{"formula": "PdFeTeO6 (101) surface", "sg": "P42nm, #102", "case": "top layer O, then Pd, from the bulk band edges", "xc": "HSE06", "IP [eV]": 6.51}
{"formula": "Bi2CuO4", "sg": "P4/ncc", "case": "(001) surface, ending in CuO4 over 4 Bi, from the bulk band edges", "xc": "r2SCAN", "IP [eV]": 4.86}
{"formula": "pyrite-type magnesium ditelluride (100) surface", "case": "top layer Te, then Mg, from the bulk band edges", "xc": "HSE06", "IP [eV]": 5.52}
{"formula": "Ca6ZrSe8", "sg": "Fm-3m", "case": "(110) surface, ending in half a plane of Se over half a plane of Ca, half a plane of Se and Ca2ZrSe4, from the bulk band edges", "xc": "HSE06", "IP [eV]": 5.42}
{"formula": "CrRbI3 (001) surface", "sg": "C2/c, #15", "case": "top layer I, then Cr, from the bulk band edges", "xc": "r²SCAN+U+rVV10", "IP [eV]": 5.87}
{"formula": "Gd3La5O12 (010) surface", "sg": "P1, #1", "case": "top layer Gd, then 2 O, from the bulk band edges", "xc": "HSE06", "IP [eV]": 5.09}
{"formula": "GaAgTeSe (11-1) surface", "sg": "Cc, #9", "case": "top layer Ag, then Se, from the bulk band edges", "xc": "HSE06", "IP [eV]": 5.63}
{"formula": "high-temperature lanthanum borate (001) surface", "case": "top layer 2 O, then La, from the bulk band edges", "xc": "HSE06", "IP [eV]": 6.52}
{"formula": "TiP2O6F2 (0001) surface", "sg": "P-3, #147", "case": "top layer F, then P, from the bulk band edges", "xc": "r²SCAN+rVV10", "IP [eV]": 8.79}
{"formula": "cesium tetrabromozincate (Cs2ZnBr4)", "sg": "Pnma, #62", "case": "(100) face, top layer Cs, then 2 Br, Br, Zn and Cs, from the bulk band edges", "xc": "r²SCAN+rVV10", "IP [eV]": 6.60}
{"formula": "BaPF7 (010) surface", "sg": "P-1, #2", "case": "top layer a half-occupied layer of F, then F, from the bulk band edges", "xc": "r2SCAN", "IP [eV]": 8.84}
{"formula": "Cd2HgS3 (13-3) surface", "sg": "Cc, #9", "case": "top layer Cd2HgS3, then Cd2HgS3, from the bulk band edges", "xc": "HSE06", "IP [eV]": 6.48}
{"formula": "MoV3O6 (10-11) surface", "sg": "R3, #146", "case": "top layer O, then V, O and Mo, from the bulk band edges", "xc": "r²SCAN+U", "IP [eV]": 4.91}
{"formula": "Cu2Fe2Ge4O13", "sg": "P21/m", "case": "(010) surface, ending in half a plane of Cu over Fe, 4 O, Ge4O5, 4 O, Fe, 2 Cu and Fe, from the bulk band edges", "xc": "r²SCAN+U", "IP [eV]": 7.38}
{"formula": "Fe2TlS3 (10-1) surface", "sg": "P21/m, #11", "case": "top layer Tl, then S, from the bulk band edges", "xc": "HSE06", "IP [eV]": 6.07}
{"formula": "Ca4CN4 (001) surface", "sg": "Pnma, #62", "case": "top layer Ca, then N, from the bulk band edges", "xc": "HSE06", "IP [eV]": 2.30}
{"formula": "CuLa3SiS7 (11-20) surface", "sg": "P63, #173", "case": "top layer La, then LaS, from the bulk band edges", "xc": "HSE06", "IP [eV]": 4.55}
{"formula": "Cr2SnTeO8", "sg": "Cmmm", "case": "(112) surface, ending in 4 O over Cr2SnTe, from the bulk band edges", "xc": "r²SCAN+U", "IP [eV]": 6.79}
{"formula": "VSb2O5 (011) surface", "sg": "Pnma, #62", "case": "top layer O, then Sb, O and VO, from the bulk band edges", "xc": "HSE06", "IP [eV]": 6.44}
{"formula": "AlCuGeS4 (001) surface", "sg": "I-4, #82", "case": "top layer a half-occupied layer of Ge, then 2 S, from the bulk band edges", "xc": "HSE06", "IP [eV]": 6.23}
{"formula": "BCAO (BaCo2(AsO4)2)", "sg": "R-3, #148", "case": "(0001) face, top layer a half-occupied layer of Ba, then O, from the bulk band edges", "xc": "r²SCAN+U", "IP [eV]": 4.55}
{"formula": "SnBeSb2 (110) surface", "sg": "I-42d, #122", "case": "top layer Sb, then BeSn, from the bulk band edges", "xc": "r²SCAN+rVV10", "IP [eV]": 4.67}
{"formula": "calcium hydroxychloride (Ca(OH)Cl)", "sg": "P63mc, #186", "case": "(10-10) face, top layer a half-occupied layer of O2H2, then CaCl, from the bulk band edges", "xc": "HSE06", "IP [eV]": 8.37}
{"formula": "magnesium nitride (Mg3N2)", "sg": "R-3c, #167", "case": "(10-11) face, top layer a half-occupied layer of Mg, then N, Mg and Mg, from the bulk band edges", "xc": "r2SCAN", "IP [eV]": 4.63}